Sr2IrSi [R3m]
functional: r²SCAN+rVV10
CIE L*: 75
a* coordinate in CIELAB color space: -10
b* coordinate in CIELAB colour space: 4
C*: 11

CrCoCsCl6 [C2]
functional: r²SCAN+U+rVV10
electron band mass: 19.00 m_e

Fe2Sc2Si2C [C2/m]
functional: r2SCAN
Vzz at the Sc nucleus: 0.78 ×10²¹ V/m²
asymmetry parameter of the electric field gradient at Sc: 0.30
unsigned quadrupole coupling constant (QCC) of Sc: 4.14 MHz
highest NQR transition frequency for Sc: 0.879 MHz
Vzz at the Fe nucleus: 1.87 ×10²¹ V/m²
asymmetry parameter of the electric field gradient at Fe: 0.42

Ga4Nb2Hf [I4/mmm]
functional: r2SCAN
ε2^inter(0.5 eV): 61
ε2^inter(0.75 eV): 49
ε2^inter(1 eV): 37
ε2^inter(1.25 eV): 31
ε2^inter(1.5 eV): 27
ε2^inter(2 eV): 19

Sr2AgAu6Ge [C2/m]
functional: r2SCAN
Vzz at the Sr nucleus: 0.80 ×10²¹ V/m²
asymmetry parameter of the electric field gradient at Sr: 0.21
unsigned quadrupole coupling constant (QCC) of Sr: 5.89 MHz
highest NQR transition frequency for Sr: 0.978 MHz
Vzz at the Ag nucleus: -12.1 ×10²¹ V/m²
asymmetry parameter of the electric field gradient at Ag: 0.14

InAsS3 [Pnma]
functional: r²SCAN+rVV10
elastic constant C11: 47.8 GPa
elastic constant C12: 34.6 GPa
elastic constant C13: 18.7 GPa
elastic constant C22: 92.8 GPa
elastic constant C23: 17.1 GPa
elastic constant C33: 22.5 GPa

Ga6Ta10B [P-31m]
functional: r2SCAN
minimum tantalum–boron bond distance d_min: 2.31 Å
Ta–Ta nearest-neighbor distance: 2.64 Å
minimum tantalum–gallium bond distance d_min: 2.68 Å

PtMn2BiO8 [Cmmm]
functional: r²SCAN+U
elastic constant C44: 55.2 GPa
elastic constant C55: 133 GPa
elastic constant C66: 29.6 GPa

UScMg2N4 [P2/m]
functional: r2SCAN
ΔE_hull: 31 meV per atom
E_coh per atom: 5.52 eV atom⁻¹
theoretical density: 6.68 g/cc
E_form (SOC): -1.536 eV atom⁻¹

Ge3Te4 [C2/m]
functional: r²SCAN+rVV10
computed energy gap including spin-orbit interaction: 0.00 eV

BiNi6La12 [Im-3]
functional: r2SCAN
ratio of absorption cross-section to particle volume for a small sphere suspended in water at wavelengths of 400 to 700 nm: 18 μm²/μm³
ratio of absorption cross-section to particle volume for a small sphere suspended in water at wavelengths of 700 to 1350 nm: 5.3 μm²/μm³

CoZr4P [P4/mcc]
functional: r2SCAN
N(EF): 0.88 per eV per atom

GaCuHf [P-6m2]
functional: r2SCAN
ρλ product along the least favorable axis: 54.8 ×10⁻¹⁶ Ω m²

UPa3Na4N8 [R-3m]
functional: r²SCAN shifted to the HSE06 gap
n∞: 2.32
ε∞: 5.39
n at 589 nm: 2.41
long-wavelength Δn: 0.375
Δn(589 nm): 0.413
νd: 20

C4H8N4 [P21/c]
functional: r²SCAN + SOC
spin splitting of the valence band: 0.00 meV
valence-band spin-splitting coefficient α: 0.00 eV Å
spin splitting of the conduction band: 0.00 meV
k-linear conduction-band spin-splitting coefficient: 0.00 eV Å

MoHfRb2N4 [I-4]
functional: r2SCAN
Rb 4p orbital occupancy per atom: 6.0
occupied Rb 4p band center relative to the valence band maximum: -10.93 eV
Hf 5d orbital occupancy per atom: 2.2
occupied Hf 5d band center relative to the valence band maximum: -2.55 eV
Mo 4d orbital occupancy per atom: 3.8
occupied Mo 4d band center relative to the valence band maximum: -3.59 eV